r²SCAN run on InGaZnO4:Ge (R3m) at a doping concentration of 7.7×10²⁰ cm⁻³ (6.25% of Zn replaced), crystal with Ga and Zn in separate layers, periodic array of neutral dopants, at the undoped r2SCAN lattice, site symmetry 3m (remark: not checked against measurements) finished: mean nearest-neighbor distance of Ge = 1.801 Å, shortest nearest-neighbor distance of Ge = 1.800 Å, longest nearest-neighbor distance of Ge = 1.804 Å, displacement of Ge from the lattice site = 0.04 Å, mean nearest-neighbor distance of the replaced atom in the undoped host = 1.987 Å